Calculated properties

Calculations on the (110) surface of Nd2AlGe6 (C2/m) (ending in 2 Ge over 2 Ge and, on the other side, ending in Ge over Nd) with r²SCAN yield an average surface energy of the two slab faces of 0.87 J m-2 and a mean tensile surface stress averaged over in-plane directions of 1.1 N/m.
Calculations on Ag on the In site in orthorhombic AgInS2 (silver indium sulfide) (Pna2_1) with HSE (remark: further charges may be stable) yield a charge-state transition level (0/-) referenced to the VBM of 0.39 eV, a charge-state transition level (0/-) under the CBM of 1.22 eV, a charge-state transition level (-/2-) referenced to the VBM of 1.10 eV and a charge-state transition level (-/2-) under the CBM of 0.51 eV.
Calculations on an interstitial H atom in tetragonal Nb2Ir2GaSb (I-42d) with HSE yield a charge-state transition level (+/0) referenced to the VBM of 0.97 eV and a charge-state transition level (+/0) under the CBM of 0.00 eV.
With r²SCAN+rVV10, we obtain for triclinic C14H26Cu2N4O10 (11-1) (P-1) (terminated by H (out of HO), with O (out of HO) and H2O beneath) a sphere-integrated magnetic moment of the topmost copper atoms of 0.66 Bohr magnetons.